Compound	Space group	Functional	Magnetic moment [μB/atom]
K2TiSiO5	Cmc21	r²SCAN	0.0